Simulation summary

* HfRuZn4 (F-43m): r2SCAN meta-GGA E_coh with spin-orbit coupling 3.38 eV/atom
* F6HfK2 (Fm-3m): r2SCAN meta-GGA E_coh with spin-orbit coupling 5.06 eV/atom
* CaHf(SO4)3 (R3c): r2SCAN meta-GGA E_coh with spin-orbit coupling 5.17 eV/atom
* Mg3O6W (Pa-3): r2SCAN meta-GGA E_coh with spin-orbit coupling 5.68 eV/atom
* ordered Hf0.5Ti0.5FeRhAl (P-4m2): r2SCAN meta-GGA E_coh with spin-orbit coupling 5.39 eV/atom
* Hf2N2O (P1): r2SCAN meta-GGA E_coh with spin-orbit coupling 7.29 eV/atom
* O6Pt3Y (Cmmm): r2SCAN meta-GGA E_coh with spin-orbit coupling 5.05 eV/atom
* HfNa2O8P2 (P-3): r2SCAN meta-GGA E_coh with spin-orbit coupling 5.68 eV/atom
* La2Pt2Sc (P4/mbm): r2SCAN meta-GGA E_coh with spin-orbit coupling 5.40 eV/atom
* K4P2PtS8 (P-1): r²SCAN+rVV10 E_coh with spin-orbit coupling 3.71 eV/atom
* RbKHfS3 (C2/c): r²SCAN+rVV10 E_coh with spin-orbit coupling 4.58 eV/atom
* WS8Cl6 (P-1): r²SCAN+rVV10 E_coh with spin-orbit coupling 3.20 eV/atom
* LiO6OsY2 (P21/c): r2SCAN meta-GGA E_coh with spin-orbit coupling 6.19 eV/atom
* K2O8W (R-3c): r2SCAN meta-GGA E_coh with spin-orbit coupling 4.15 eV/atom
* Al3Pt2Y2 (C2/m): r2SCAN meta-GGA E_coh with spin-orbit coupling 5.25 eV/atom
* low-temperature La2O6W: r2SCAN meta-GGA E_coh with spin-orbit coupling 6.86 eV/atom
* O11P2W2 (Pnnm): r2SCAN meta-GGA E_coh with spin-orbit coupling 5.84 eV/atom
* FNb2O7Ta (Cmmm): r2SCAN meta-GGA E_coh with spin-orbit coupling 6.75 eV/atom
* CoPt2Rb2S4 (C2/m): r²SCAN+rVV10 E_coh with spin-orbit coupling 4.13 eV/atom
* C18H15F4IrNO (P-1): r²SCAN+rVV10 E_coh with spin-orbit coupling 5.04 eV/atom
* Hf2S6Ti (C2/m): r²SCAN+rVV10 E_coh with spin-orbit coupling 5.68 eV/atom
* F5OOs (Pna21): r²SCAN+rVV10 E_coh with spin-orbit coupling 4.00 eV/atom
* Cl2F4KTa (P42/mcm): r2SCAN meta-GGA E_coh with spin-orbit coupling 4.72 eV/atom
* C6H20N6O8Pt (P-1): r²SCAN+rVV10 E_coh with spin-orbit coupling 3.99 eV/atom